Computed values

YMnGe2 [Cmcm] | DFT (r2SCAN) | largest atomic moment 2.97 μB | magnetisation 0.00 T | size of the spin polarisation at Fermi level 0.00 % | lead of parallel spins over the best other order -30 meV per magnetic atom
Ti5Fe2Ru8Sn2Si3 [I4/mmm] | r²SCAN+rVV10 | largest atomic moment 1.08 μB | magnetisation 0.00 T | size of the spin polarisation at Fermi level 0.00 % | lead of parallel spins over the best other order -103 meV per magnetic atom
La3GeC [Pnma] | DFT (r2SCAN) (remark: the magnetic order is undecided) | largest atomic moment 0.05 μB | magnetisation 0.05 T | size of the spin polarisation at Fermi level 16 %
Pb3CdRu4O14 [C2] | DFT (r2SCAN) | largest atomic moment 1.22 μB | magnetisation 0.00 T | size of the spin polarisation at Fermi level 0.00 % | lead of parallel spins over the best other order -113 meV per magnetic atom